* orthorhombic C$_4$Pd$_4$SrY (space group F222, orthorhombic): revPBE density of states within about 0.2 eV of the Fermi level 0.495 states/eV per atom
* ZnAl (space group Fd-3m), on the lattice of LiAl: PBEsol (remark: doubtful) density of states within about 0.2 eV of the Fermi level 0.350 states/eV per atom